Pt/Cu(100), single adatom at a close-packed step
functional: PBEsol
remark: the same calculation in r2SCAN+rVV10 missed its lab check on barriers
upper-terrace diffusion barrier (hopping): 1.026 eV
hop barrier for an adatom attached at the step's foot, moving along the step: 0.513 eV
interlayer hopping barrier Ea, upper step edge → lower terrace: 1.585 eV
Ehrlich–Schwöbel barrier via hopping (saddle-point energy at the step minus that on the terrace): 0.544 eV
Eex for descent of the step (from the upper edge): 0.591 eV
ESB for descent by exchange (descent transition state relative to terrace transition state): -0.450 eV